compound & case & method & remark & total cross section for ionization by electron impact at 70 eV [Å²] & total cross section for ionization by electron impact at 100 eV [Å²] & total cross section for ionization by electron impact at 200 eV [Å²] & total cross section for ionization by electron impact at 500 eV [Å²] & total cross section for ionization by electron impact at 1000 eV [Å²] \\
\hline
gaseous Sb(NHMe)3 & name: tris(methylamido)antimony & binary-encounter-Bethe (BEB) theory on Hartree-Fock orbitals with an ωB97M-V threshold & not checked against measurements & 19.8 & 19.2 & 15.2 & 8.85 & 5.34 \\
gaseous FeCl2(CO)2 & name: dicarbonyldichloroiron & binary-encounter-Bethe (BEB) theory on G0W0 levels//ωB97X-D3(BJ) & not checked against measurements & 15.6 & 15.6 & 13.1 & 8.13 & 5.06 \\
gaseous Al(OH)2 & name: dihydroxoaluminium & binary-encounter-Bethe (BEB) theory on G0W0 levels//ωB97X-D3(BJ) & not checked against measurements & 7.01 & 6.92 & 5.64 & 3.40 & 2.08 \\
gaseous Sc(OMe)3 & name: trimethoxoscandium & binary-encounter-Bethe (BEB) theory on G0W0 levels//ωB97X-D3(BJ) & not checked against measurements & 18.8 & 18.7 & 15.3 & 9.23 & 5.65 \\
gaseous CoOI2 & name: diiodooxocobalt & binary-encounter-Bethe (BEB) theory on G0W0 levels//ωB97X-D3(BJ) & not checked against measurements; a ground state's spin is unsure & 14.6 & 14.2 & 11.4 & 6.93 & 4.28 \\
gaseous InO & name: indium monoxide & binary-encounter-Bethe (BEB) theory on G0W0 levels//ωB97X-D3(BJ) & not checked against measurements & 6.08 & 6.10 & 5.22 & 3.32 & 2.09 \\
gaseous ZnMe(nBu) & name: butyl(methyl)zinc & binary-encounter-Bethe (BEB) theory on G0W0 levels//ωB97X-D3(BJ) & not checked against measurements & 18.2 & 17.9 & 14.5 & 8.87 & 5.52 \\
gaseous HfCl3(NiPr2) & name: trichloro(diisopropylamido)hafnium & binary-encounter-Bethe (BEB) theory on G0W0 levels//ωB97X-D3(BJ) & not checked against measurements & 33.7 & 32.5 & 25.5 & 14.8 & 8.91 \\